First-principles data

At the r2SCAN level, CaCdS4Si (I-4) shows a magnetic moment of 0.00 μB/atom. At the PBEsol level, C3MnN3Pt (C2/m) shows a magnetic moment of 0.00 μB/atom. At the PBE level, As2GeTe4 (R-3m) shows a magnetic moment of 0.00 μB/atom. At the PBE level, B2CaW2 (I4/mmm) shows a magnetic moment of 0.00 μB/atom. According to r2SCAN, BaCl8La2 (C2/m) has a magnetic moment of 0.00 μB/atom. At the r2SCAN level, Sr2GeO4 (P21/c) shows a magnetic moment of 0.00 μB/atom. According to r2SCAN, HSnTi3 (Pm-3m) (remark: the magnetic order is undecided) has a magnetic moment of 0.00 μB/atom. According to r2SCAN, CaPRh (I4_1md) has a magnetic moment of 0.00 μB/atom. At the r2SCAN+rVV10 level, cesium hexachlorotantalate (C2/c) shows a magnetic moment of 0.00 μB/atom. At the r2SCAN level, Ba3O9Re2 (R-3m) (remark: the magnetic order is undecided) shows a magnetic moment of 0.14 μB/atom. According to r2SCAN+rVV10, F6Li2Na (C2/m) has a magnetic moment of 0.00 μB/atom. At the r2SCAN+rVV10 level, Ag2Br3Cs (Cmcm) shows a magnetic moment of 0.00 μB/atom. According to PBE, Br2PtS (P-4m2) has a magnetic moment of 0.00 μB/atom. At the r2SCAN+rVV10 level, bismuth oxide (C2/c) shows a magnetic moment of 0.00 μB/atom. At the rev-vdW-DF2 level, C15 NaPt2 (Fd-3m) shows a magnetic moment of 0.00 μB/atom. At the r2SCAN level, Ni4GaSi (P21/m) shows a magnetic moment of 0.00 μB/atom. At the PBE level, LiNbO3 (R-3c) shows a magnetic moment of 0.00 μB/atom. According to r2SCAN, CrFeSc2Si2 (P2_1/m) has a magnetic moment of 0.00 μB/atom. According to r2SCAN, As2Cs2Ni (C2/m) has a magnetic moment of 0.00 μB/atom. At the PBE level, Al4I3La8Ni4 (P-6m2) shows a magnetic moment of 0.00 μB/atom. At the r2SCAN+D4 level, Cl3HO (P2_1/c) shows a magnetic moment of 0.00 μB/atom. According to r2SCAN, HgN2Ti6Tl (Fm-3m) has a magnetic moment of 0.00 μB/atom. At the r2SCAN level, AlIr3Y2 (R-3m) shows a magnetic moment of 0.00 μB/atom. According to r2SCAN, Li2PtH2 (I4/mmm) has a magnetic moment of 0.00 μB/atom. At the r2SCAN+rVV10 level, BClHo4O7 (P2_1/c) (remark: 4f moments left out) shows a magnetic moment of 0.00 μB/atom. At the r2SCAN level, Be5Co (P-3m1) shows a magnetic moment of 0.15 μB/atom. At the r2SCAN level, BiCu3Mn4O12 (Im-3) shows a magnetic moment of 0.50 μB/atom. According to PBE, barium hexafluorosilicate (F-43m) has a magnetic moment of 0.00 μB/atom. At the r2SCAN level, O3SbY (Pnma) shows a magnetic moment of 0.00 μB/atom. According to r2SCAN, Mg4P6Rh7 (Im-3m) has a magnetic moment of 0.00 μB/atom. According to PBE, BaCsI6Lu (P312) has a magnetic moment of 0.00 μB/atom. At the r2SCAN level, NiZn2Ga2 (Fmmm) shows a magnetic moment of 0.00 μB/atom.